{"compound": "monoclinic VMoGe3As", "space_group": "Cm", "method": "r2SCAN+SOC", "electronic density of states near the Fermi level (within about 0.4 eV) [states/eV per atom]": 0.333}
{"compound": "tetragonal Mn2Pt10AsP", "space_group": "I4/mmm", "system": "ISPIN = 1", "method": "DFT-LDA", "electronic density of states near the Fermi level (within about 0.4 eV) [states/eV per atom]": 1.466}